First-principles data

According to r2SCAN meta-GGA, GaAlInB2N5 (Cm) (-2.4% biaxial strain in the (001) plane) has a lowest Γ-point phonon frequency excluding acoustic modes (imaginary reported as negative) of 111.9 cm⁻¹, a ⟨ε_∞⟩ of 5.460 and a static refractive index n(0) averaged over directions of 2.337.

According to HSE06 hybrid DFT, trigonal Sc3 Se1 Te2 (P-3m1) has an elastic stiffness constant C33 of 105.3 GPa, an elastic stiffness constant C44 of 54.06 GPa, a Poisson's ratio (Hill) of 0.291, a longitudinal acoustic velocity (polycrystalline average) of 4.669 km s⁻¹, a v_t (polycrystal) of 2.535 km s⁻¹ and a Debye temperature derived from elastic moduli of 294.3 K.

According to PET-OMAD-S (machine-learned potential), rhombohedral Os1 Ru3 Se8 (R-3) has a volume per atom of 17.3 Å³ per atom.

At the MACE-MPA-0 (machine-learned potential) level, Mg6Hf2ZrIn3 (C2/m) (at 6 GPa) shows a lowest Γ-point phonon frequency excluding acoustic modes (imaginary reported as negative) of 74.63 cm⁻¹.